Task: estimate the GGA-PBEsol result for Al in place of Sc at the Σ11 (113)[1-10] symmetric tilt boundary of an L1_2 Al3Sc bicrystal (one antisite atom per 1.11 nm²) (remark: not checked against measurements).
Answer: energy change on moving the solute from a substitutional site in bulk Al3Sc to the most stable segregation site -0.93 eV